First-principles data

Compound, Symmetry, System, Method, Remark, Result
CH3-functionalized a-SiO2 with 4.1 Si-CH3 sites per nm², -, "N atom (in a molecule with no bond to the surface; bonded to 2 C and Zr; one of 4 alike) of intact adsorbed Zr(NEtMe)4, adsorption density 0.69 nm⁻²", r2SCAN ΔSCF on r2SCAN+rVV10 geometries, "its lab check passed, but had no case like this; one small patch, and a learned potential made the glass", N 1s XPS peak position on a binding-energy scale zeroed at the adsorbate-free surface's vacuum level and calibrated with one measured line 401.80 eV
the gas-phase dissociative ionization e⁻ + TiCl3(NH3) → TiCl3 + NH3⁺ + 2 e⁻, -, -, CCSD(T)//ωB97X-D3(BJ), not checked against measurements; some of this molecule's thresholds have a large triples correction, thermodynamic energy threshold E_thr at 0 K 11.44 eV
RuAl, "Pm-3m, no. 221", Ru vacancy, RPBE + dilute-defect thermodynamics, not checked against measurements, effective defect formation energy in the stoichiometric compound at low temperature 1.40 eV
the aqueous equilibrium [TaO(OH)3(H2O)2] + H3PO4 ⇌ [Ta(HPO4)(OH)3(H2O)2] + H2O, -, "ligand, in any protonation state: phosphate", ωB97M-V/SMD//B3LYP-D4 with 12 explicit outer waters plus a DLPNO-CCSD(T) correction found without them, "not checked against measurements, and ωB97M-V/SMD's mean absolute error on binding constants is 1.8 log units", logarithm of the equilibrium constant (log_10 K) at 25 °C 1.7
the gas-phase dissociative electron attachment e⁻ + C3F6 → CF2CFCF2 + F⁻, -, parent molecule: hexafluoropropene, B2GP-PLYP-D3(BJ)//ωB97X-D3(BJ), not checked against measurements, thermodynamic energy threshold E_thr at 0 K 1.64 eV
monoclinic HfO2, -, "Ru interstitial, net magnetization 0 μB (q = 0), 1 μB (q = -1), metastable geometry for q = 0", HISS, one charge is never the lowest (negative U); this method missed its lab check, (0/−) charge transition level above the VBM 5.23 eV; (0/−) charge transition level below the CBM 1.34 eV
the gas-phase reaction TiEt4 → TiEt3 + Et, -, -, a collision-limit estimate on ωB97M-V//PBE0-D3(BJ), not checked against measurements, upper-limit estimate of log10(k_∞ / s⁻¹) at T = 200 °C -7.6; upper-limit estimate of log10(k_∞ / s⁻¹) at T = 300 °C -2.9; upper-limit estimate of log10(k_∞ / s⁻¹) at T = 400 °C 0.4
Au, "Fm-3m, no. 225", Ta replacing Au at the coherent twin interface with (111) twin plane, PBEsol on r2SCAN geometries, not checked against measurements, "segregation energy at the site closest to the fault plane (negative = bound) 0.073 eV; E_seg at the most stable site near the fault, negative for binding 0.022 eV"
rutile TiO2, -, "H interstitial, charge 0, spin 1/2, about C1 symmetry, nucleus: Ti with 6 O at 1.91 to 2.00 Å, 3.5 Å from the atom with the most spin", r2SCAN on HSE06 geometries, "hardly checked against measurements for such a metal; the orbital term is left out, and may be large; in a test radical the isotropic part was over 25% off the all-electron value", dipolar hyperfine constant T for ⁴⁷Ti (A∥ = a_iso + 2T) -0.56 MHz
Ru(0001) clean surface, -, "reaction Br* + H* → HBr (ligand's removal by adsorbed hydrogen; following HBr → Br* + H*), 1.01 nm² simulation cell", r2SCAN+rVV10, -, "ZPE correction to E_a -0.04 eV; ZPE contribution to the reaction energy, taken to the separated products -0.03 eV"
an isolated pair of neutral Be and Sb atoms, -, "lowest electronic state found, relative to the separate atoms", scalar-relativistic PBE0, not checked against measurements, potential energy of interaction with the atoms 0.125 Å apart 9320.3 eV; potential energy of interaction with the atoms 0.15 Å apart 6802.5 eV; potential energy of interaction with the atoms 0.2 Å apart 4031.2 eV; potential energy of interaction with the atoms 0.25 Å apart 2553.3 eV; potential energy of interaction with the atoms 0.3 Å apart 1685.3 eV; potential energy of interaction with the atoms 0.35 Å apart 1160.1 eV
"single Ti atom on free-standing monolayer 1H-WS2 with a V_WS3 vacancy complex (one W and three neighbouring S, cut from the upper face)", -, -, r2SCAN+rVV10, not checked against measurements; leaving the opening costs more, "penetration barrier from above, relative to the landing site 0.03 eV; out-of-plane diffusion barrier across the sheet from the bottom side, from the landing site 0.08 eV; penetration barrier through the sheet from the most stable site 0.12 eV"
"rearranged form of amorphous InGaZnO4 with OH, after replacing 6.9 OH per nm² by Br", -, "reaction OH(surface) + 1/2 Br2(g) → Br(surface) + 1/2 O2(g) + 1/2 H2(g), 1.16 nm² cell", RPBE//r2SCAN+rVV10, "not checked against measurements; a rebuilt layer, which a real surface needn't reach; one patch of a glass that a learned potential made", average reaction energy from zero to this coverage 1.49 eV
dissociation of adsorbed CH2C(C)NH2 into adsorbed CHC(C)NH2 and H on Co(0001), -, -, harmonic transition-state theory on rev-vdW-DF2, this method missed its lab check on barriers, "log10(k_1/s⁻¹), forward step, T = 200 °C 9.3; log10(k_1/s⁻¹), forward step, T = 300 °C 10.0; log10(k_1/s⁻¹), forward step, T = 400 °C 10.5; log10 of the reverse rate constant in s⁻¹ at 300 °C, per site at unit coverages 8.1"
"In/Nb co-substituted Pca2₁ ZrO2 (In on 12.5% of cation sites, Nb on 12.5% of cation sites)", -, "stress-free, Zr24In4Nb4O64 SQS supercell, one configuration", r2SCAN+rVV10, -, density ρ 6.219 g/cc; effective polar optical phonon frequency 297 cm^-1
"SiH3(NMe2) adsorbed on bare Si(100), with buckled dimers (p(2×2))", -, "coverage 0.85 per nm², reacted: split into SiH3 (on Si) and C2H6N (on Si), 1 Si-N bond opened", ωB97M-V//r2SCAN+rVV10, the same calculation in r2SCAN+rVV10 missed its lab check; other products may be lower, adsorption energy of the reacted state relative to the gas-phase molecule (negative if exothermic) -2.60 eV